Simulation summary

With MACE-MPA-0 (machine-learned potential), we obtain for In3ZnSr4(110) surface (No. 123) (8.3 Å film) a surface energy of 0.5 J/m2. With HISS, we obtain for CrCa2N3(100) surface (No. 2) (9.4 Å film) a calculated smallest direct gap of 2.625 eV.